[DD-RSH-CAM] Tl2HfCl4Br2 (C2/m): computed band gap = 5.11 eV
[HSE06] cubic AlTiZr2(110) slab (Fm-3m), 7.2 Å film: computed band gap = 0.00 eV